First-principles data

1. cubic AgAl in #198: r2SCAN, for the best-conducting or the mean polarisation (remark: above a zero of ε1 at 0.78 eV that is too damped to count) ħω_p of the lowest plasmon (most conductive polarisation or polarisation average) 12.83 eV
2. tetragonal ThFe2P2 in #139: r2SCAN mean atomic volume 15.3 Å³/atom
3. half-Heusler LiMgN: r2SCAN mh* along the heaviest direction 1.50 m₀, energy separation between the highest and second-highest valence bands at the VBM k-point 0.00 eV, minimum same-k energy spacing from the lowest conduction band to the next near the conduction band minimum 5.00 eV, minimum energy spacing between the highest and second-highest valence bands near the band edge 0.00 eV
4. LiRhCuSb in F-43m: r2SCAN+rVV10 net magnetization 0.00 Bohr magnetons per atom
5. cubic Li2YbIn in #225: PBE mass per unit volume 5.83 g/cm3, energy relative to competing phases 22 meV per atom, E_coh 2.06 eV atom⁻¹, DOS at EF 1.25 per eV per atom
6. trigonal Sn2Sb12P7 in #147: r2SCAN, from the optical spectrum free-carrier plasma frequency ωp 2.97 eV
7. tetragonal K2PtBr4 in #123: r2SCAN+rVV10 computed minimum vertical gap between the valence and conduction bands 1.67 eV
8. orthorhombic Sr4CoTaO8 in #65: r2SCAN (remark: without LO-TO splitting) highest-frequency Γ mode without LO–TO splitting 860 cm⁻¹
9. tetragonal NaAcBi2Te in #129: the learned potential PET-MAD, at its own relaxed structure and not DFT's volume after relaxation with a machine learning potential 32.85 Å³/atom, formation energy from a machine learning potential at its own optimized geometries -0.970 eV atom⁻¹, ML-potential decomposition energy (negative if stable, all structures relaxed with the same potential) 30 meV per atom
10. monoclinic NaBeBO3 in #12: r2SCAN+rVV10 net magnetization 0.00 Bohr magnetons per atom
11. Ba5Rh6Sb6 in Im-3m: a learned potential, Reuss's bound at 300 K, on a structure that the potential relaxed and DFT didn't Reuss bulk modulus at 300 K from a machine-learning interatomic potential 74.5 GPa
12. K2MoO4 in C2/m: r2SCAN, of the electrons alone, at long wavelengths birefringence magnitude 0.011, refr. index 1.626
13. trigonal LaTh2 in #164: PBEsol coherence length ξ of the defect-free superconductor 53 nm, electron–phonon coupling constant times mean square phonon energy 71 meV², relative width of the superconducting gap distribution on the Fermi surface 66 %, London penetration depth λL in the clean limit 55 nm, ωln 7.7 meV
14. tetragonal Zr2TcH2 in #139: r2SCAN mass per unit volume 7.35 g/cm3, energy relative to competing phases -4 meV per atom, E_coh 5.01 eV atom⁻¹, DOS at EF 0.36 per eV per atom
15. cubic Y2PdAg in #225: PBEsol net magnetization 0.00 Bohr magnetons per atom
16. hexagonal Zr6RhPb2 in #189: r2SCAN mass per unit volume 8.74 g/cm3, energy relative to competing phases -12 meV per atom, E_coh 5.46 eV atom⁻¹, DOS at EF 0.96 per eV per atom
17. KNaGa2H8 in R-3m: HSE06 computed Eg 5.53 eV
18. Sr3NiO4 in Immm: r2SCAN+U+rVV10 mean atomic volume 14.7 Å³/atom
19. cation-ordered rock-salt Li3NbO4: GW (G0W0 from r2SCAN) computed Eg 6.41 eV
20. trigonal NaBaLuF6 in #149: r2SCAN energy relative to competing phases 73 meV per atom
21. Li2MgIn4 in P4/mmm: r2SCAN mean atomic volume 21.9 Å³/atom
22. rhombohedral Ca2PCl in #166: r2SCAN formation enthalpy -1.94 eV atom⁻¹
23. monoclinic KCu2Se2 in #12: r2SCAN+rVV10 net magnetization 0.00 Bohr magnetons per atom
24. tetragonal LaTiGe in #129: r2SCAN largest site-resolved magnetic moment 0.81 μ_B, magnitude of the spin polarization at the Fermi level 21 %